DFT results

The reaction Ru(C6H6)(chd) → Ru(chd)* + C6H6* (Ru(C6H6)(chd) = (benzene)(1,3-cyclohexadiene)ruthenium) at a full inhibitor layer of aniline (bound by aniline → C6H6N* + ½ H2; 4.5 per nm²), less one molecule per cell, on bare TiN(100) (1.78 nm² cell) was studied in r2SCAN+rVV10 (remark: not checked against measurements; from a constrained structure, not a true saddle), where its apparent activation energy relative to the separated reactants equals 2.53 eV and its shift of the transition-state energy by the inhibitor, inhibited less uninhibited surface, each at its best site equals 3.50 eV.

Within HSE06 hybrid DFT, the Cr_Si defect in Si2N2O in Cmc2_1 (ground-state configuration in each charge state) (remark: not checked against measurements) is found to have a V_rel (q = -2, EF = VBM) of 15.7 Å^3 and a trace of the relaxation volume tensor for q = -2, EF at the CBM of -2.8 Å^3.

The reaction Mo(CO)6 → Mo(CO)5* + CO* (dissociative adsorption) on Co(0001) clean surface (lateral cell area of 0.84 nm²) was studied in rev-vdW-DF2//r2SCAN+rVV10 (remark: not checked against measurements), where its ΔE_ads before reaction (negative if bound) equals -2.52 eV and its energy of the product relative to the separated reactants equals -2.65 eV.

Within r2SCAN with HSE06 band edges, the As_Al defect in sapphire (Al2O3) (remark: a further charge may be stable) is found to have a max. stable charge state q of 2 e and a lowest thermodynamically stable charge state of -4 e.

Within RPBE on r2SCAN geometries, the recoil ejection of Cl from the surface of initially adsorbate-free W(110) slab with Cl added at an areal density of 3.5 nm⁻² (momentum imparted along the outward normal to the topmost atom, Cl, held to the surface by 3 Cl-W bonds, 0.85 nm² surface cell at 0 K) (remark: the same calculation in r2SCAN missed its lab check on differences between elements' cohesive energies) is found to have an energy cost of removing a neutral chlorine atom with all atomic positions fixed of 3.77 eV.

Within RPBE//rev-vdW-DF2, CH3CCH adsorbed on Hf/N-terminated HfN(100) (remark: the same calculation in rev-vdW-DF2 missed its lab check on binding energies; the program warned about an electronic state) is found to have a Gibbs free energy change on adsorption (harmonic) at 200 °C and 10 Pa of 0.02 eV, a Gibbs free energy change on adsorption (harmonic) at 300 °C and 10 Pa of 0.28 eV and a Gibbs free energy change on adsorption (harmonic) at 400 °C and 10 Pa of 0.52 eV.

Within DFT (PBEsol), antipolar orthorhombic (Pbca) HfO2 with Yb on 6.25% of the cation sites and compensating vacancies on 1.56% of the O sites (stress-free, one quasi-random Hf30Yb2O63 cell) (remark: not checked against measurements) is found to have an energy above the polar orthorhombic phase (Pca2_1) of -12.5 meV per formula unit.

the aqueous cleavage of the Si-O bond of Si(OH)3-OSO2OH (a cluster model of SiO2 in sulfuric acid) by water (3 further explicit waters, in pure water, associative path) was studied in r2SCAN-D4/SMD//B3LYP-D4 (remark: this method missed its lab check), where its Gibbs free energy barrier at 25 °C (largest rise from the reactants or any preceding minimum) equals 35.9 kJ/mol and its base-10 logarithm of the per-bond Eyring rate (s⁻¹) in neat water at 25 °C equals 6.5.

Chevrel-phase YMo6Se8 (structure optimized with r2SCAN) was studied in r2SCAN + SOC + Boltzmann transport with a constant relaxation time (remark: the same calculation in r2SCAN missed its lab check on Hall coefficients for a constant mean free path; the mean Hall coefficient's sign depends on the scattering that is assumed; so anisotropic that a polycrystal's value can lie far from the mean), where its weak-field ordinary Hall coefficient at 295 K with the magnetic field along the a axis equals 13.3 ×10⁻¹⁰ m³/C, its low-field ordinary RH (295 K, H ∥ c) equals -14.0 ×10⁻¹⁰ m³/C and its direction-averaged initial slope dρ_H/dB of the ordinary Hall resistivity at 295 K (negative if electron-like) equals 4.17 ×10⁻¹⁰ m³/C.

Within DD-r2SCAN, the Au_Si defect in β-Si3N4 (spin magnetic moments of 0 and 1 μB in charge states -1 and -2, respectively, metastable in charge state -2) (remark: the spin is unsure; a lower electronic state was found; such values missed their lab check) is found to have a Franck–Condon relaxation energy in charge state -1 after a vertical transition from charge state -2 of 0.90 eV, a mean number of phonons emitted (Huang–Rhys factor) on relaxing in charge state -1 from the charge -2 geometry of 38, an effective phonon energy ħΩ in charge state -1, along the -1/-2 configuration coordinate of 19 meV, a Franck–Condon relaxation energy in charge state -2 after a vertical transition from charge state -1 of 0.75 eV, a mean number of phonons emitted (Huang–Rhys factor) on relaxing in charge state -2 from the charge -1 geometry of 34 and an effective phonon energy ħΩ in charge state -2, along the -1/-2 configuration coordinate of 17 meV.

Within PBE0-D3(BJ)//ωB97X-D3(BJ), the gas-phase dipolar dissociation e⁻ + CF2ClCF2Cl → CF2Cl⁺ + CF2Cl⁻ + e⁻ (parent molecule: 1,2-dichlorotetrafluoroethane) (remark: not checked against measurements) is found to have a thermodynamic threshold (T = 0 K) of 10.26 eV.

the reaction N2H4* + F* → NH2NH* + HF* on Ir(111) was studied in rev-vdW-DF2 (remark: this method missed its lab check; a lower minimum lies just before the saddle; the top lies below the separated reactants or products), where its activation energy relative to the separately adsorbed reactants equals -0.02 eV.

the elementary step Mo(OH)Cl4(ads) + H(ads) → MoCl4(ads) + H2O(ads) on the Si-terminated (110) surface of Mo3Si was studied in rev-vdW-DF2 (remark: this method missed its lab check; only an estimate, as no saddle converged; further bonds break past the saddle), where its activation energy relative to the separately adsorbed reactants equals 1.19 eV.

the I + Br⁺ dissociation channel of gas-phase IBr⁺ was studied in ωB97M-V//ωB97X-D3(BJ) (remark: not checked against measurements), where its E_diss at 0 K equals 3.63 eV.

Within r2SCAN meta-GGA, an O vacancy (charge +1; the missing O was bonded to 1 In and 2 Ga; nearest metals Ga at 1.8 Å, In at 2.3 Å, Ga at 3.0 Å, Zn at 3.1 Å and Ga at 3.4 Å) in a-InGaZnO (In:Ga:Zn = 1:1:2) (remark: not checked against measurements; a learned potential made the glass; it may ionize in a larger cell; this form is never the stable one in HSE06) is found to have an rms EPR linewidth ΔB_rms (whole pattern, In, Ga and H hyperfine structure) of 123.9 mT, a second-moment width √M2 of the full In, Ga and H ESR hyperfine envelope omitting the nucleus with the largest share of M2 of 60.8 mT and a spin PR (fraction of the ~160-atom supercell) of 0.069.

gaseous Si(O)H⁻ (singlet, anion of: hydridooxosilicon) was studied in ωB97X-D3(BJ), where its Si–O distance equals 1.563 Å, its Si–H distance equals 1.616 Å and its θ_H-Si-O equals 106 deg.

Si–Si hydrolysis of Si(SiH3)F2-SiH3 (silicon cluster model, aqueous, H3PO4-assisted) (associative pathway, 3 additional explicit waters, etchant concentration 1 mol/L) was studied in r2SCAN-D4/SMD//B3LYP-D4 (remark: this method missed its lab check), where its Gibbs free energy of association of the separated reactants into the reactant complex at 25 °C equals 16.5 kJ/mol, its activation free energy ΔG‡ from the isolated reactants to TS1 at 25 °C (H transfer with formation of the Si-O bond) equals 50.6 kJ/mol, its ΔGIM relative to the sum of the isolated reactants (adduct intermediate, T = 25 °C) equals 33.1 kJ/mol, its relative Gibbs energy of TS2 at 25 °C (Si-Si bond cleavage and 2 H transfers, separated reactants = 0) equals 80.8 kJ/mol and its relative free energy of the product complex (PC) at 25 °C, with the sum of the isolated reactants set to zero equals -92.7 kJ/mol.

The H_i–Sn_Si pair in alpha-quartz SiO2 (charge -1, atom: O with 1 H at 0.99 Å and 1 Si at 1.58 Å, 1.0 Å from the defect) was studied in r2SCAN ΔSCF (remark: such values missed their lab check), where its EB(O 1s) − EB(O 1s, perfect crystal) equals -2.02 eV, its initial-state O 1s binding-energy shift with respect to the pristine crystal equals -2.10 eV and its final-state contribution to the O 1s core-level shift relative to the perfect crystal equals 0.08 eV.

Within one-shot HSE06 on r2SCAN+rVV10 orbitals and geometries, a Pca2_1 Hf0.5Zr0.5O2 (111) slab in vacuum (5 cation layers) (spontaneous polarization along c, Hf and Zr on alternating atomic planes, 2 F⁻ per 45 Å² added at the positive surface with an equal number of O exchanged for F at the negative one) (remark: this method missed its lab check; it may have no barrier to the lower form; only metastable; the k-mesh can miss a band edge) is found to have a depth of the bulk valence band maximum below the vacuum level of the positive polar face of 7.46 eV and an ionization energy from the bulk VBM at the negative polar surface of 7.34 eV.

Within ωB97M-V//ωB97X-D3(BJ), the gas-phase dissociative electron attachment e⁻ + PdCpF → PdCp⁻ (rearranged) + F (remark: not checked against measurements; a ground state's spin is unsure) is found to have a thermodynamic threshold (T = 0 K) of 2.37 eV.

An O atom (bonded to 2 In and 2 Zn at 1.98 to 2.23 Å) in a-InGaZnO (In:Ga:Zn = 4:2:3) (quenched, defect-free, sample ID 5) was studied in r2SCAN with semicore states (remark: such values missed their lab check; a learned potential made the glass; the sign means little, as η is near 1), where its ¹⁷O QCC (C_Q) equals -2.13 MHz.

Within PW6B95-D3(BJ)//ωB97X-D3(BJ), the reactant complex of the gas-phase ligand exchange Mo(CH2CHCH2)Cp(CO)2 + AlH3 → MoH(CH2CHCH2)(CO)2 + AlH2Cp (total electron spin 0) (remark: not checked against measurements) is found to have a relative enthalpy at 298 K (vs. separated reactants) of -59.5 kJ/mol.

Within ωB97M-V//ωB97X-D3(BJ), gaseous Rh(MeCp) (name: (methylcyclopentadienyl)rhodium) is found to have a multiplicity of the most stable spin state of 3.

the gas-phase dissociation Ga(EtCp)Me2⁻ → GaMe2 + EtCp⁻ was studied in ωB97M-V//ωB97X-D3(BJ) (remark: not checked against measurements), where its E_diss at 0 K equals 1.34 eV.

the aqueous equilibrium [CrO3(OH)]⁻ + HF ⇌ [CrO3F]⁻ + H2O was studied in r2SCAN-D4/SMD//B3LYP-D4 with no outer waters (remark: not checked against measurements, and ωB97M-V/SMD's mean absolute error on binding constants is 8.1 log units), where its decadic logarithm of Keq at 25 °C equals 5.6.

the reaction 3 IrCp(CO)2(g) + 5 SiH3N(CH3)2(g) → Ir3Si5(s) + 4 CpH(g) + 5 HCN(g) + 6 CO(g) + 31/2 H2(g) was studied in r2SCAN+rVV10//rev-vdW-DF2 (remark: this method missed its lab check, putting depositions too far uphill), where its reaction energy without zero-point or thermal corrections equals 13.11 eV, its reaction free energy at 200 °C with each gas at 1 bar equals -3.36 eV, its reaction free energy at 300 °C with each gas at 1 bar equals -6.20 eV and its reaction free energy at 400 °C with each gas at 1 bar equals -9.05 eV.

Within r2SCAN meta-GGA, the intrinsic stacking fault on the (111) plane of an fcc Al0.917Ga0.083 random solid solution (no solute enrichment or depletion) (remark: rough) is found to have a fault-normal expansion of 0.06 Å.

Within ωB97M-V/SMD//B3LYP-D4 with 12 explicit outer waters and a learned potential's vibrations, the aqueous conversion of [WO3(C6H4O2)(H2O)]²⁻ (octahedral, singlet, ligand bound by 2 phenolic O) to [WO3(C6H4O2)]²⁻ (trigonal bipyramidal, singlet, ligand bound by 2 phenolic O) (balanced by liquid water; ligand, in any protonation state: catecholate) (remark: not checked against measurements; unsure by about 10 kJ/mol) is found to have a standard ΔG at 25 °C of 7.0 kJ/mol.

Within HSE06 ΔSCF, an O atom (bonded to 1 H at 0.98 Å and 1 Ge at 1.73 Å with an angle of 116°; 1.9 Å into the amorphous GeO2 from the interface) in a stack of GeO2-covered Ge(110) (remark: atoms' shifts narrowly missed their lab check; one small model of the interface) is found to have an O 1s core-level shift with respect to the mean binding energy in the a-GeO2 interior of -0.33 eV.

S on the Ti site at the (113) twin boundary in C54 TiSi2 (on the Ti site 0.6 Å from the boundary plane, 1 solute atom per 0.72 nm², a < b < c setting) was studied in r2SCAN meta-GGA (remark: not checked against measurements; the solute relaxes over 1 Å off that site), where its impurity segregation energy with respect to a substitutional lattice site in bulk TiSi2 (negative if bound) equals -1.79 eV.

Within r2SCAN on r2SCAN+rVV10 geometries, a surface Ru atom (bonded to 9 Ru, and to Mo of the adsorbate; level with the adsorbate-free surface's top heavy atom) beside the adsorbed product of the step MoCl5 → MoCl4* + Cl* on pristine Ru(0001) (adsorbed at an areal density of 0.99/nm²) (remark: the product may have lower forms) is found to have an initial-state Bader charge of Ru (no core hole) of -0.14 e, a final-state partial charge on Ru from Bader analysis, including the charge of the core hole of -0.45 e, a ground-state local spin moment of Ru of -0.19 μB and a Ru local spin moment in the core-ionized state of -0.04 μB.

Within HISS, C_O near the a-SiO2/a-InGaZnO4 interface (model 2) (a-InGaZnO4 side of interface 1, d = 4.0 Å) (remark: one site in one model; shallow levels aren't counted; includes a wider rearrangement of the stack) is found to have a preferred charge state for a Fermi level at the valence band top of amorphous InGaZnO4 of 4 e and a thermodynamically stable charge state for EF at the a-InGaZnO4 CBM of -2 e.